DFT results

crystal, symmetry, system, method, result
Ir2OS3, P2/m, -, r2SCAN+rVV10, D_calc 9.02 g/cc; formation energy with respect to competing phases 126 meV/atom; cohesive energy of the solid 5.08 eV per atom; DOS at E_F 0.26 per eV per atom
TaCoAs2(20-21), P6_3/mmc, treated as non-magnetic, r2SCAN meta-GGA, E_surf 1.5 J m-2